Computed values

According to GGA-PBE, Al3NiCu (space group P3m1) has a lowest q = 0 optical phonon frequency ν_opt (minus sign if imaginary) of 156.5 1/cm.

At the SevenNet-l3i5 (machine-learned potential) level, ordered Hf0.75Zr0.25Se2 (space group Cmmm) shows a lowest q = 0 optical phonon frequency ν_opt (minus sign if imaginary) of -56.04 1/cm.

At the GGA-PBE level, ordered W0.5Mo0.5N (space group Pmm2) shows a lowest q = 0 optical phonon frequency ν_opt (minus sign if imaginary) of 97.35 1/cm.

According to PET-OMat-S (machine-learned potential), Sn2CoZnS4 (space group P4/mmm) has a lowest q = 0 optical phonon frequency ν_opt (minus sign if imaginary) of -124.0 1/cm.

At the r²SCAN level, CaSi2 (space group P4132) shows a lowest q = 0 optical phonon frequency ν_opt (minus sign if imaginary) of 59.89 1/cm.

According to PBE+D3(BJ), SnCdS2 (space group R3m) (uniaxial strain ε = -0.75% along [1-100]) has a lowest q = 0 optical phonon frequency ν_opt (minus sign if imaginary) of 36.52 1/cm.

At the SevenNet-l3i5 (machine-learned potential) level, Bi2AlN3 (space group P-3m1) (at 3 GPa) shows a lowest q = 0 optical phonon frequency ν_opt (minus sign if imaginary) of -106.6 1/cm.

According to GGA-PBEsol, WMg (space group Cmmm) (-3% biaxial (010) strain at constant perpendicular cell length) has a lowest q = 0 optical phonon frequency ν_opt (minus sign if imaginary) of 112.9 1/cm.

At the rev-vdW-DF2 level, h-boron nitride (space group P6_3/mmc) shows a lowest q = 0 optical phonon frequency ν_opt (minus sign if imaginary) of 36.11 1/cm.

At the GGA-PBEsol level, YRbS2 (space group R-3m) (biaxial ε_∥ = -1%, (11-20) plane) shows a lowest q = 0 optical phonon frequency ν_opt (minus sign if imaginary) of 81.50 1/cm.

According to GGA-PBEsol, AlScYN3 (space group P3m1) (+1.5% biaxial (0001) strain at constant perpendicular cell length) has a lowest q = 0 optical phonon frequency ν_opt (minus sign if imaginary) of 140.2 1/cm.

At the MACE-MPA-0 (machine-learned potential) level, RuZrSr2O6 (space group I4/m) shows a lowest q = 0 optical phonon frequency ν_opt (minus sign if imaginary) of -44.51 1/cm.

According to PET-OMAD-S (machine-learned potential), Cd3SSeTe (space group P3m1) has a lowest q = 0 optical phonon frequency ν_opt (minus sign if imaginary) of 27.14 1/cm.

According to SevenNet-0 (machine-learned potential), WHfN2 (space group P-6m2) has a lowest q = 0 optical phonon frequency ν_opt (minus sign if imaginary) of 56.21 1/cm.

At the GGA-PBEsol level, barium triselenide (space group P-42_1m) (biaxial ε_∥ = +1.5%, (001) plane) shows a lowest q = 0 optical phonon frequency ν_opt (minus sign if imaginary) of 54.81 1/cm.

At the PET-OMAD-S (machine-learned potential) level, Pt2NBr (space group P-4m2) shows a lowest q = 0 optical phonon frequency ν_opt (minus sign if imaginary) of 98.72 1/cm.

According to vdW-DF-cx, InGaAlSb3 (space group Imm2) (+2% biaxial strain in the (100) plane) has a lowest q = 0 optical phonon frequency ν_opt (minus sign if imaginary) of 39.38 1/cm.

According to PBE+D3(BJ), zirconium chloride (space group P2/c) (biaxial ε_∥ = +0.75%, (010) plane) has a lowest q = 0 optical phonon frequency ν_opt (minus sign if imaginary) of 41.14 1/cm, a mean electronic dielectric constant ε_∞ of 3.341 and a long-wavelength index of refraction (isotropic average) of 1.828.

According to SevenNet-0 (machine-learned potential), DyScTe2 (space group R-3m) has a lowest q = 0 optical phonon frequency ν_opt (minus sign if imaginary) of 76.60 1/cm.

At the LDA level, an isolated sheet of ScSbSe2Te (+0.5% in-plane biaxial strain) shows a lowest q = 0 optical phonon frequency ν_opt (minus sign if imaginary) of 52.67 1/cm.

At the PET-OMAD-S (machine-learned potential) level, indium monobismuthide (space group Pmmn) (biaxial ε_∥ = -1%, (001) plane) shows a lowest q = 0 optical phonon frequency ν_opt (minus sign if imaginary) of 16.73 1/cm.

According to GGA-PBE, InCu (space group R-3m) (pressurized to 20 GPa) has a lowest q = 0 optical phonon frequency ν_opt (minus sign if imaginary) of 130.5 1/cm.

According to PET-OMat-S (machine-learned potential), Al2NP (space group P3m1) (+2% biaxial strain in the (0001) plane) has a lowest q = 0 optical phonon frequency ν_opt (minus sign if imaginary) of 143.1 1/cm.

According to SevenNet-0 (machine-learned potential), ZnMgAsF (space group P3m1) (pressurized to 4 GPa) has a lowest q = 0 optical phonon frequency ν_opt (minus sign if imaginary) of -84.61 1/cm.